Calculated properties

We ran transition-state theory on r2SCAN+rVV10 on one Al adatom on the W(110) surface biaxially compressed by 3% (remark: not checked against measurements) and found that its single-path hopping rate in the most favourable direction at 25 °C is 1200 s⁻¹, its single-path hopping rate in the most favourable direction at 100 °C is 110000 s⁻¹, its single-path hopping rate in the most favourable direction at 250 °C is 1.8e+07 s⁻¹ and its single-path hopping rate in the most favourable direction at 400 °C is 3e+08 s⁻¹.
We ran dielectric-dependent r2SCAN hybrid on r2SCAN geometries on P on Si's site at the threading edge (a-type) dislocation in SiC (P63mc) (4H polytype, Burgers vector 1/3⟨11-20⟩, line along [0001], glide plane (1-100), lowest core structure found, one defect per 10.1 Å of line) (remark: the same calculation in r2SCAN missed its lab check in Si; may not be converged with the cell's size; a better reconstructed core would probably bind less) and found that its Eb to the dislocation (Eb > 0 attractive), EF at midgap, q_core = 0, q_bulk = +1 is 1.27 eV.
When cluster of 2 Nb atoms on Rh(111) (lowest-energy structure lying parallel to the surface) is calculated with PBEsol, the smallest Nb-Nb separation within the cluster is 3.19 angstrom, the min. distance to a surface rhodium atom is 2.29 angstrom, the net Bader charge of the cluster is 1.80 e, the μ_spin(cluster), Hirshfeld is 0.0 Bohr magnetons and the adhesion energy relative to the free cluster frozen in its supported geometry (positive = bound) is 13.12 eV.
When the zirconium-hafnium pair (Zr_Al–Hf_Al) in AlN (charge +1, spin 1/2, about C1 symmetry, nucleus: N with 3 Al at 1.87 to 1.89 Å and 1 Zr at 2.10 Å, 2.1 Å from the atom with the most spin) is calculated with PBEsol on HSE06 geometries, the ¹⁴N isotropic hyperfine coupling constant is 8.09 MHz, the nitrogen-14 anisotropic hyperfine parameter (A∥ − a)/2 is 1.92 MHz, the quadrupolar coupling constant CQ for nitrogen-14 is -0.91 MHz and the Voronoi spin population of the atom is 0.041 electrons.
When Al on Mg's site in MgZnO2 (Pmc21) (an ordered alloy) is calculated with r2SCAN with HSE06 band edges + a hydrogenic model with r2SCAN's band mass (remark: the host's gap may be too narrow; this method missed its lab check), the donor level (0/+) above Ev is 3.78 eV and the donor level (0/+) below Ec is 0.08 eV.
When an Au adatom on Mg(0001) is calculated with transition-state theory on PBEsol with r2SCAN+rVV10's prefactor (remark: the same calculation in r2SCAN+rVV10 missed its lab check on barriers; the prefactor is assumed, and may be tenfold off), the Γex per path for adatom exchange with a surface atom at 25 °C is 26000 s⁻¹, the Γex per path for adatom exchange with a surface atom at 100 °C is 930000 s⁻¹, the Γex per path for adatom exchange with a surface atom at 250 °C is 5.5e+07 s⁻¹ and the Γex per path for adatom exchange with a surface atom at 400 °C is 5.4e+08 s⁻¹.
When an interstitial Pb solute atom in hydrogen-containing amorphous silicon nitride (SiN:H, 20% H) (ground-state site in each structural model, averaged over models) is calculated with r2SCAN (remark: not checked against measurements; the glass is a bond-switching model; the guest binds to a flaw of the glass in some cells), the transition level (0/2+) above Ev is 1.65 eV.
We ran r2SCAN+rVV10 on lanthanum and phosphorus co-doped tetragonal-phase HfO₂ (P42/nmc), at 9.38% and 9.38% of cation sites, respectively (cell and ions relaxed to zero stress, single Hf₂₆La₃P₃O₆₄ SQS cell) (remark: this method missed its lab check; the tetragonal cell is distorted, and is tetragonal only on average) and found that its energy referenced to the monoclinic P2_1/c phase is -110.2 meV per formula unit.
We ran r2SCAN+rVV10 on the etch step *TiF2 + HF(g) → *TiF2-F + H (on 1 F) (HF splitting its H-F bond; once the site has reacted with 2 HF) on clean anatase TiO₂ (001) slab (1.28 nm² supercell) (remark: the saddle may be that of another motion; the surface is metastable, as it has a lower form) and found that its zero-point correction to the activation barrier from the adsorbed state is -0.02 eV and its ZPE correction to ETS (referenced to separated reactants) is 0.05 eV.
When the vacancy-barium pair (V_O–Ba_Hf) in monoclinic HfO₂ (P2₁/c, no. 14) (charge +1, spin 1/2, on the O site with 3 Hf at a mean 2.08 Å, about C1 symmetry, nucleus: Hf with 7 O at 2.06 to 2.25 Å, 3.39 Å from the atom with the most spin) is calculated with PBEsol on HSE06 geometries (remark: this charge is never the stable one; the isotropic part lacks core polarization), the ¹⁷⁷Hf Fermi contact hyperfine interaction is -5.56 MHz and the axial part (A∥ − A_iso)/2 of the ¹⁷⁷Hf hyperfine tensor is -0.11 MHz.
When O-vacancy defect near the interface between Al₂SiO₅ and GaN(0001) (GaN(0001) Ga-face/amorphous Al₂SiO₅, interface 1, 3.3 Å into the Al₂SiO₅, site with 2 Al + 1 Si nearest neighbours) is calculated with r2SCAN (remark: one site in one model; includes a wider rearrangement of the stack; not converged with the cell's size; a lower structure may be missing; the same calculation in HSE06 missed its lab check), the effective Hubbard correlation energy U of the defect at charge +1 is -2.52 eV.
We ran PBEsol on an Ir adatom on Pd(111) and found that its nearest Pd neighbor distance in the transition-state geometry of the most favorable hop is 2.40 angstrom, its height above the topmost atom of the clean surface at the saddle point of the lowest-barrier hop is 1.71 angstrom, its Bader charge at the transition state for the most favourable hop is 0.00 e and its magnitude of the adatom's Hirshfeld spin moment at the transition state of the lowest-barrier hop is 1.54 Bohr magnetons.
We ran r2SCAN on HSE06 geometries on the lanthanum-lanthanum pair (La_Zr–La_Zr) in HfZrO₄ (Pc, no. 7) (polar orthorhombic phase, Hf and Zr in alternate (001) planes, charge -1, spin 1/2, about C1 symmetry, nucleus: Hf with 7 O at 2.00 to 2.36 Å, 2.08 Å from the atom with the most spin) (remark: this charge is never the stable one) and found that its Voronoi spin population of the atom is -0.010 electrons.
When a threefold-coordinated Ge atom bonded to three Si atoms near the interface of strain-relaxed Si₀.₇₅Ge₀.₂₅(001) with SiO₂ (0.5 Å into the Si0.75Ge0.25 from interface 2, total charge 0, reaction: Ge• + NH3 → Ge-NH2 + H) is calculated with r2SCAN + transition-state theory with a kT/h prefactor (remark: one path at one site in one model; the bonds that change differ from those named; the released atom ends up bonded, not free; the products have a lower arrangement; not checked against measurements), the zero-point-corrected log10 of the reverse reaction rate in s⁻¹ at 125 °C is 8.7 and the zero-point-corrected log10 of the reverse reaction rate in s⁻¹ at 400 °C is 10.7.
When the aqueous conversion of [V(C2O4)(H2O)4]⁺ (octahedral, triplet, ligand bound by 2 carboxyl O) to [V(C2O4)(H2O)5]⁺ (capped trigonal prismatic, triplet, ligand bound by 2 carboxyl O) (balanced by liquid water; ligand, in any protonation state: oxalate) is calculated with LC-ωPBE-D3(BJ)/SMD//B3LYP-D4 with no outer waters (remark: not checked against measurements), the standard Gibbs energy change (ΔG°, 25 °C) is 24.0 kJ mol⁻¹.
When polar orthorhombic (Pca21) Hf0.25Zr0.75O2 with Sc on 12.5% of the cation sites and compensating vacancies on 3.12% of the O sites (stress-free, one quasi-random Zr21Hf7Sc4O62 cell, single domain, axis 1 the long one and 3 along the polarization as counted from fluorite) is calculated with PBEsol (remark: not checked against measurements), the elastic constant C44 is 60 GPa, the elastic constant C55 is 53 GPa and the elastic constant C66 is 82 GPa.